Compound  Symmetry  Case  Method  Remark  Energy of substitution [eV]
scandium nickel germanide Sc3Ni4Ge4  No. 71  As_Ge center (9-fold site), 1 in 12  DFT-LDA  doubtful: it includes the strain energy of another functional's geometry  -0.70
Fe-Al compound Fe8Al  No. 139  Co_Fe center (next to 1 Al and 13 Fe), 1 in 24  DFT (PBEsol)  -  0.01